{"formula": "Hf3C2N(1 0 0) slab", "sg": "C2/m, #12", "case": "film thickness 6.8 Å", "xc": "DFT (PBE)", "remark": "doubtful: it includes the strain energy of another functional's geometry", "surface energy σ [J/m²]": 1.59}
{"formula": "zinc-blende indium nitride(1 1 0) slab", "case": "film thickness 7.1 Å", "xc": "BLYP", "surface energy σ [J/m²]": 1.07}
{"formula": "2H-zinc sulfide(10-10) slab", "case": "film thickness 6.6 Å", "xc": "PET-OMAD-S+D3(BJ) (machine-learned potential)", "surface energy σ [J/m²]": 0.72}
{"formula": "Au", "sg": "Im-3m", "case": "(001) surface, 14.9 Å film", "xc": "PW91", "remark": "doubtful: it includes the strain energy of another functional's geometry", "surface energy σ [J/m²]": 1.01, "measured": "Au (fcc, Fm-3m): mean surface energy 1.4 J/m²"}
{"formula": "HP3-silicon disulfide(1 1 0) slab", "case": "film thickness 11.7 Å", "xc": "DFT (PBE)", "remark": "doubtful: it includes the strain energy of another functional's geometry", "surface energy σ [J/m²]": 0.59}
{"formula": "AgYTe2(1 0 0) slab", "sg": "P-421m, #113", "case": "film thickness 3.5 Å", "xc": "DFT-LDA", "remark": "doubtful: it includes the strain energy of another functional's geometry", "surface energy σ [J/m²]": 0.83}
{"formula": "WGeSi(0 0 1) slab", "sg": "C2/m, #12", "case": "film thickness 18.1 Å", "xc": "DFT (PBEsol)", "surface energy σ [J/m²]": 1.58}
{"formula": "Sc2O3", "sg": "C2/m", "case": "(100) surface, 11.3 Å film", "xc": "MACE-MPA-0 (machine-learned potential)", "surface energy σ [J/m²]": 1.00}
{"formula": "Co3Ru4(11-20) slab", "sg": "R-3m, #166", "case": "film thickness 5.2 Å", "xc": "DFT (PBEsol)", "surface energy σ [J/m²]": 3.00}
{"formula": "ordered Sc0.5Al0.5N(1 1 0) slab", "sg": "P4/mmm, #123", "case": "film thickness 4.3 Å", "xc": "DFT (PBE)", "surface energy σ [J/m²]": 1.03}
{"formula": "AlIn2As3(1 0 0) slab", "sg": "Imm2, #44", "case": "film thickness 4.2 Å", "xc": "PBE+D3(BJ)", "remark": "doubtful: it includes the strain energy of another functional's geometry", "surface energy σ [J/m²]": 0.63}
{"formula": "tungsten (W)", "case": "(1 1 0) surface, film thickness 11.3 Å", "xc": "r2SCAN meta-GGA", "remark": "doubtful: it includes the strain energy of another functional's geometry", "surface energy σ [J/m²]": 3.53, "measured": "W (Im-3m): mean surface energy 2.9 J/m²"}
{"formula": "L12 FeNi3(1 1 1) slab", "case": "film thickness 8.1 Å", "xc": "r2SCAN meta-GGA", "remark": "doubtful: it includes the strain energy of another functional's geometry", "surface energy σ [J/m²]": 2.26}
{"formula": "tetragonal lanthanum oxychloride(1 0 0) slab", "sg": "P4/nmm, #129", "case": "film thickness 6.2 Å", "xc": "PBE+D3(BJ)", "remark": "doubtful: it includes the strain energy of another functional's geometry", "surface energy σ [J/m²]": 0.93}
{"formula": "In2CTe(11-20) slab", "sg": "R3m, #160", "case": "film thickness 6.0 Å", "xc": "DFT (PBE)", "surface energy σ [J/m²]": 0.53}
{"formula": "ordered In0.6Ga0.4P0.4As0.6(11-20) slab", "sg": "R3m, #160", "case": "film thickness 6.2 Å", "xc": "DFT-LDA", "remark": "doubtful: it includes the strain energy of another functional's geometry", "surface energy σ [J/m²]": 0.77}